Computed values

Calculations on an In atom (bonded to 7 O; 3.87 Å from the defect) at an O vacancy holding one H (charge -1; as H on metal; the missing O was bonded to 2 In and 1 Zn; nearest metals In at 2.0 Å, In at 2.1 Å, Zn at 2.4 Å, Ga at 2.8 Å and Ga at 2.9 Å) in amorphous InGaZnO4 with r2SCAN (remark: such values missed their lab check, which had only other elements; a learned potential made the glass; metals trap two of the electrons, and in HSE06 such forms are almost never as stable as charge +1) yield a quadrupole coupling C_Q of ¹¹⁵In of 269 MHz and a field-gradient asymmetry η of 0.68.